DFT results

* LaScAg (P4/nmm): r2SCAN electric field gradient Vzz at La 0.37 ×10²¹ V/m², EFG asymmetry parameter η at the La site 0.00, magnitude of the La quadrupole coupling constant 1.86 MHz, highest ν_NQR(La) 0.398 MHz, electric field gradient Vzz at Sc 1.26 ×10²¹ V/m², EFG asymmetry parameter η at the Sc site 0.00
* Rb2SrAg2H6 (R-3m): r2SCAN calculated bandgap 2.18 eV
* La3NiAl4 (Pmmn): r2SCAN ε2^inter(3 eV) 12, ε2^inter(5 eV) 7.5
* NaU3O5S3 (P-62m): HSE06 calculated bandgap 1.85 eV
* Ca3InO (P63/mmc): r2SCAN absorption cross section per unit volume of a small sphere in water from 400 to 700 nm 27 μm²/μm³, absorption cross section per unit volume of a small sphere in water from 700 to 1350 nm 8.3 μm²/μm³
* BaFeO4 (barium ferrate) (Pnma): r2SCAN+U hole effective mass along [001] 3.3 m_0, hole effective mass along b 4.4 m_0
* Rb2Ag2NpS4 (C2/m): r2SCAN+rVV10 shifted to the HSE06 gap refractive index extrapolated to infinite wavelength 2.34, high-frequency relative permittivity 5.50, real part of the complex refractive index at 589 nm 2.62, double refraction at long wavelengths 0.250, double refraction for 589 nm light 0.547, direct absorption onset at α = 1 μm⁻¹ 2.09 eV
* Sr4Zn3In (I4/mmm): r2SCAN plasma frequency 3.84 eV, √⟨v_F²⟩ 5.59 ×10⁵ m/s, ρ0λ product 20.1 ×10⁻¹⁶ Ω m², minimum plasma energy ħω_p 3.83 eV, ωp,max 3.84 eV, ρ × λ (best axis) 19.5 ×10⁻¹⁶ Ω m²
* Rb2Cd2SbP (P-6m2): r2SCAN+rVV10 calculated bandgap 0.00 eV
* TiNiRuIr (Pmmm): r2SCAN ε2^inter(3 eV) 28, ε2^inter(5 eV) 8.2
* CaNi5P3 (Cmcm): r2SCAN average net Bader charge per Ca atom 1.43 e, average net Bader charge per Ni atom 0.08 e, average net Bader charge per P atom -0.61 e
* FrNi2Te3 (P-3m1): r2SCAN+rVV10 formation energy from the elements -0.45 eV/atom
* PrRuGe (P4/nmm): r2SCAN R at λ = 450 nm 45 %, R at λ = 550 nm 50 %, R at λ = 633 nm 45 %, R at λ = 650 nm 44 %
* Ba6SbSe4 (Cmcm): r2SCAN+rVV10 magnetic polarization J 0.027 T, spin polarization at EF 42 %
* Ho5CoSb2 (Pnma): r2SCAN+rVV10 formation energy from the elements -0.81 eV/atom
* Co2Ni2Ir (C2/m): r2SCAN average imaginary part of the interband relative permittivity (800–2500 nm) 61
* La2MgAl3 (R-3m): r2SCAN average net Bader charge per La atom 1.04 e, average net Bader charge per Mg atom 1.34 e, average net Bader charge per Al atom -1.14 e
* CsBeCrS3 (Cmcm): r2SCAN average net Bader charge per Cs atom 0.82 e, average net Bader charge per Be atom 1.68 e, average net Bader charge per Cr atom 1.43 e, average net Bader charge per S atom -1.31 e
* Ba2PtIn7 (P-4m2): r2SCAN lightness (L*) 81, CIELAB a* 1, colour coordinate b* 1, CIELAB chroma C* 1
* CsMgAcF6 (Imma): r2SCAN VB1–VB2 splitting 0.00 eV
* Li3IrO4 (C2/m): r2SCAN size of the spin moment per iridium atom with spin-orbit interaction included 0.74 μB
* Pb4Os6O19 (I23): r2SCAN size of the spin moment per osmium atom with spin-orbit interaction included 0.46 μB
* Ni5B2P (I4/mcm): r2SCAN formation energy from the elements -0.36 eV/atom
* SrLaAgTe2Se (Cmcm): r2SCAN+rVV10 shifted to the HSE06 gap calculated absorption edge offset above Eg 0.54 eV, direct absorption onset at α = 10 μm⁻¹ 2.73 eV, coefficient of direct absorption for 589 nm light 0.53 per μm, theoretical maximum power conversion efficiency of a 0.5 μm thick solar cell from direct absorption 14.2 %